{"compound": "As2CuK5", "space_group": "P63/mmc", "method": "r2SCAN+rVV10", "density ρ [g/cm^3]": 2.60, "E_hull (compound itself excluded from the hull) [meV per atom]": -3, "atomization energy per atom [eV/atom]": 2.32}
{"compound": "Ta2GeC", "space_group": "P63/mmc", "method": "r²SCAN", "density ρ [g/cm^3]": 13.11, "E_hull (compound itself excluded from the hull) [meV per atom]": 0, "atomization energy per atom [eV/atom]": 7.39, "Fermi-level density of states [per eV per atom]": 0.29}